In the lab, unstrained In2O3 (Ia-3) shows an electron mass of 0.3 m_e (crystalline). We ran DFT (r2SCAN) on Rh2O3(III)-type indium oxide (+1.5% shear strain between [100] and [001]) and found that its effective mass of electrons is 0.18 m_e.
We ran rev-vdW-DF2 on W3MoSSe7 (No. 156) (+2% biaxial strain in the (0001) plane) and found that its effective mass of electrons is 0.46 m_e.
We ran DFT-PBEsol on HfSnGe2O8 (No. 82) (+0.8% uniaxial strain along [001]) and found that its effective mass of electrons is 0.28 m_e.
We ran DFT (r2SCAN) on ScIn3N4 (No. 8) and found that its effective mass of electrons is 0.15 m_e.
When InGaAl4N6 (No. 8) (+1.6% biaxial strain in the (100) plane) is calculated with DFT-PBEsol, the effective mass of electrons is 0.24 m_e.
We ran DFT-PBE on In5GaP6 (No. 156) and found that its effective mass of electrons is 0.07 m_e.
When Mg2CdWSe6 (Imm2) is calculated with optB88-vdW (remark: doubtful: the gap is so narrow that the bands may be inverted), the effective mass of electrons is 0.29 m_e.
We ran GLLB-SC on HfSnS2Se2 (No. 156) (-1.5% biaxial strain in the (0001) plane) and found that its effective mass of electrons is 0.49 m_e.
When Y3Sc2InN6 (No. 156) is calculated with PW91, the effective mass of electrons is 0.31 m_e.
When GaScO3 (C2/m) is calculated with optB88-vdW, the effective mass of electrons is 1.19 m_e.
When MgInAlO4 (R3m) (+2.4% uniaxial strain along [0001], other dimensions held) is calculated with DFT-PBEsol, the effective mass of electrons is 0.29 m_e.
We ran DFT-PBE on aluminum tantalate (No. 36) (+1.5% biaxial strain in the (001) plane) (remark: doubtful) and found that its effective mass of electrons is 2.28 m_e.